DFT results

| Formula | System | Theory | Remark | Result |
|---|---|---|---|---|
| amorphous HfO₂ with 6.7 OH per 100 Å² of surface | reaction O-H* + MoCl5 → O-MoCl4* + HCl at a full inhibitor layer of acetylacetone (enol) (bound by Hacac + OH* → C5H7O2* + H2O; 3.3 per nm²), 1.19 nm² cell, gas at 10 Pa | transition-state theory on rev-vdW-DF2//r2SCAN+rVV10 | not checked against measurements; from a constrained structure, not a true saddle; one patch of a glass that a learned potential made; with estimated vibrations | log10 of the fraction of impinging molecules that react at 400 °C -8.2 |
| bare Co(0001) surface | bis(cyclopentadienyl)cobalt adsorbed on a full inhibitor layer of butanethiol (bound by BuSH → C4H9S* + ½ H2; 6.1 per nm²), 1.47 nm² cell | transition-state theory on optB88-vdW//r2SCAN+rVV10 | not checked against measurements; its electronic state is in doubt; with estimated vibrations | log10[k_des,mol (s⁻¹)] at 150 °C 12.1; log10[k_des,mol (s⁻¹)] at 250 °C 13.0 |
| amorphous Al₂O₃ with 7.2 OH per 100 Å² of surface | reaction [C6H6N]* + WOCl4 → Cl* + [C6H6N]WOCl3 at a full inhibitor layer of aniline (bound by aniline + OH* → C6H6N* + H2O; 4.5 per nm²), 1.11 nm² cell | r2SCAN+rVV10 | not checked against measurements; one patch of a glass that a learned potential made; the slab has a lower form | E(separated products) − E(separated reactants) -0.28 eV |
| amorphous SiO₂ with 4.1 OH per 100 Å² of surface | H2O adsorbed on a full inhibitor layer of butyl(dimethylamino)dimethylsilane (bound by SiMe2(nBu)(NMe2) + H* → SiC6H15* + C2H7N; 2.1 per nm²), 1.45 nm² cell | ωB97M-V//r2SCAN+rVV10 | r2SCAN+rVV10 missed its lab check on layers' densities and losses; one patch of a glass that a learned potential made; the slab has a lower form | non-dissociative adsorption energy (negative if bound) -0.48 eV |
| Si(100)-(2×1), with one H on each dimer atom, carrying the product of Ru(chd)(CO)3 → Ru(chd)(CO)2* + CO | reaction RuH(chd)(CO)2* + H2 → RuH(chd)(CO)(H2)* + CO, 1.18 nm² cell | optB88-vdW//r2SCAN+rVV10 | not checked against measurements; an unconfirmed saddle; other bonds change too; the saddle may be that of another motion | activation barrier from the adsorbed state 1.74 eV; TS energy relative to separated reactants 1.66 eV |
| bare Cu(111) surface | trichloro(cyclopentadienyl)hafnium adsorbed on a full inhibitor layer of acetic acid (bound by AcOH → C2H3O2* + ½ H2; 6.7 per nm²), less one molecule per cell,, 1.48 nm² cell | r2SCAN+rVV10 | not checked against measurements; the adsorbed precursor has a lower state, perhaps behind a barrier | non-dissociative adsorption energy (negative if bound) -0.50 eV |
| bare W(110) | H2O adsorbed on a full inhibitor layer of methanethiol (bound by MeSH → CH3S* + ½ H2; 8.1 per nm²), 1.48 nm² cell | transition-state theory on r2SCAN+rVV10 | this method missed its lab check on layers' densities and losses | Arrhenius Ea for molecular desorption at 250 °C 0.23 eV; log10 of the pre-exponential factor for molecular desorption in s⁻¹ at 250 °C 15.1; log10[k_des,mol (s⁻¹)] at 150 °C 12.4; log10[k_des,mol (s⁻¹)] at 250 °C 12.9 |
| bare Mo(110) surface | reaction MoO2Cl2 → MoO2Cl* + Cl* at a full inhibitor layer of butyltrihydroxysilane (bound by Si(nBu)(OH)3 → SiC4H11O3* + ½ H2; 5.2 per nm²), 1.54 nm² cell, gas at 10 Pa | transition-state theory on r2SCAN+rVV10 | not checked against measurements; from a constrained structure, not a true saddle; includes a rearrangement of the surface; the adsorbed precursor is ionized, so this holds only at about one per cell; the inhibitors move aside, over an unknown barrier; the product can fall back, so it assumes a further step that takes 1 s; the reference layer relaxed to a lower form; the top may be a constrained point on the way into the layer; with estimated vibrations | log10 of the net rate per site in s⁻¹ at 250 °C, for this reaction in the absence of competing ones -21.2; log10 of the net rate per site in s⁻¹ at 400 °C, for this reaction in the absence of competing ones -19.7; log10 of the net rate per site in s⁻¹ at 550 °C, for this reaction in the absence of competing ones -18.7 |
| clean TiN(100) surface | reaction RuCpEt(CO)2 → Ru(C5H5)Et(CO)* + CO* (RuCpEt(CO)2 = dicarbonyl(cyclopentadienyl)(ethyl)ruthenium) at a full inhibitor layer of butanethiol (bound by BuSH → C4H9S* + ½ H2; 5.6 per nm²), less one molecule per cell,, 1.78 nm² cell | r2SCAN+rVV10 | not checked against measurements; a higher saddle may lie on the way; a spectator ligand has slipped on or left its metal; an unconfirmed saddle; the inhibitors move aside, over an unknown barrier; the reference layer relaxed to a lower form | TS energy relative to separated reactants 2.45 eV; inhibitor-induced shift in transition-state energy (inhibited minus uninhibited surface, each at its best site) 3.07 eV |
| hydroxylated hexagonal La₂O₃(0001) slab with a surface OH concentration of 10.0 nm⁻² | RuO4 adsorbed, 1.20 nm² cell | HSE06-D3(BJ)//r2SCAN+rVV10 | not checked against measurements; an electron probably moves on adsorption; its electronic state is in doubt; the slab has a lower form; the surface has many forms, and lower ones may exist | non-dissociative adsorption energy (negative if bound) -0.96 eV |
| bare Ru(0001) surface | reaction [C4H9S]* + Al(iBu)3 → iBu* + [C4H9S]Al(iBu)2 (Al(iBu)3 = triisobutylaluminium) at a full inhibitor layer of butanethiol (bound by BuSH → C4H9S* + ½ H2; 5.7 per nm²), less one molecule per cell,, 1.57 nm² cell | rev-vdW-DF2//r2SCAN+rVV10 | not checked against measurements | E(adsorbed products) − E(separated reactants) 1.00 eV |
| disordered RuO2 layer on Ru(0001), with 3.8 OH per nm² (a model of ruthenium's native oxide) | reaction C2H3O2* → CH3* + CO2 at a full inhibitor layer of acetic acid (bound by AcOH + OH* → C2H3O2* + H2O; 3.8 per nm²), 1.57 nm² cell | rev-vdW-DF2//r2SCAN+rVV10 | r2SCAN+rVV10 missed its lab check on layers' densities and losses; a higher saddle may lie on the way; a structure isn't fully relaxed; its electronic state is in doubt; one patch of a glass that a learned potential made | energy barrier to reaction 1.94 eV |
| clean (0001) surface of cobalt in comparison with amorphous SiO₂ bearing 4.1 OH per square nanometer | initial uptake of bis(cyclopentadienyl)ruthenium with no inhibitor, precursor at 10 Pa | transition-state theory on rev-vdW-DF2//r2SCAN+rVV10 (no better than guessing on published processes) | this method missed its lab check on sticking probabilities; first steps on ideal surfaces, not a film's selectivity; one patch of a glass that a learned potential made; the slab has a lower form; this approach missed its lab check on selectivity; uptake on Co(0001) may be too high | log10 of the relative uptake rate on Co(0001) versus SiO₂ at 150 °C 18.1; log10 of the relative uptake rate on Co(0001) versus SiO₂ at 250 °C 14.6; log10 of the relative uptake rate on Co(0001) versus SiO₂ at 350 °C 12.2 |
| a-WO₃ with 4.1 OH/nm² (W native oxide model) | H2 adsorbed on a full inhibitor layer of ethanol (bound by EtOH + OH* → C2H5O* + H2O; 3.4 per nm²), 1.46 nm² cell, gas at 10 Pa | transition-state theory on ωB97M-V//r2SCAN+rVV10 | r2SCAN+rVV10 missed its lab check on layers' densities and losses; one patch of a glass that a learned potential made | log10 of the equilibrium fractional coverage of the molecular (non-dissociated) precursor state at 250 °C, ignoring its reactions -7.2 |
| amorphous Si3N4 with 4.3 NH2 and 4.3 NH per nm² | tetrakis(dimethylamido)hafnium adsorbed on a full inhibitor layer of 1,2-ethanedithiol (bound by ethanedithiol + NH2* → C2H5S2* + NH3; 3.4 per nm²), less one molecule per cell,, 1.16 nm² cell, gas at 10 Pa | transition-state theory on optB88-vdW//r2SCAN+rVV10 | not checked against measurements; one patch of a glass that a learned potential made; the reference layer relaxed to a lower form; the slab has a lower form; with estimated vibrations | log10 of the equilibrium fractional coverage of the molecular (non-dissociated) precursor state at 250 °C, ignoring its reactions -5.7 |
| bare TiSi₂(001) in the C54 phase | reaction C4H9S* + H2 → BuSH + H* at a full inhibitor layer of butanethiol (bound by BuSH → C4H9S* + H*; 5.1 per nm²), 1.57 nm² cell | RPBE//r2SCAN+rVV10 | r2SCAN+rVV10 missed its lab check on layers' densities and losses; a higher saddle may lie on the way; the slab has a lower form | activation barrier from the adsorbed state 0.96 eV; TS energy relative to separated reactants 0.97 eV |